r²SCAN+rVV10 gives CsGdMgSe3 (Cmcm) a mean Bader basin volume (Cs) of 38.8 Å³, a mean Bader basin volume (Gd) of 17.6 Å³, a mean Bader basin volume (Mg) of 6.4 Å³ and a mean Bader basin volume (Se) of 41.8 Å³.
r2SCAN gives Y6Si2Bi (Immm) a mean Bader basin volume (Y) of 22.5 Å³, a mean Bader basin volume (Si) of 30.6 Å³ and a mean Bader basin volume (Bi) of 45.0 Å³.